DFT results

Cr2GeO5 (P-1) was studied in r²SCAN+U+rVV10, where its largest site-resolved magnetic moment equals 2.42 μ_B, its magnetization equals 0.00 T and its ferromagnetic stabilization energy relative to the lowest competing magnetic order equals -29 meV per magnetic atom.

MnMo$_3$C$_2$ (Pc) (double counting: fixed, bands: r2scan, kelvin: 600) was studied in r²SCAN+DMFT at 600 K with a fixed double counting, where its smaller of the magnetic-ion shares of the valence and conduction band edge states in DMFT, taken as 0 when no gap exists or a wide band sets it equals 0.00 %.

Within PBEsol+DMFT at 600 K, paramagnetic, Rh$_2$MgCu$_3$O$_6$ (C2/m) (double counting: following, bands: pbesol, kelvin: 600) is found to have a DMFT bandgap E$_g$ in the PM phase of 0.0 eV, a DFT+DMFT mass enhancement factor of 1.01, a Sommerfeld constant per formula unit calculated within DMFT of 20.8 mJ/(mol K²), a largest long-lived local moment along one axis in paramagnetic DMFT of 0.00 μ_B and a highest DMFT-calculated instantaneous local moment along the quantization axis of 1.05 μ_B.

Within HSE06, AgNaF$_2$ (P3m1) is found to have a calculated direct band gap of 3.99 eV and a calculated E$_g$^SOC of 3.29 eV.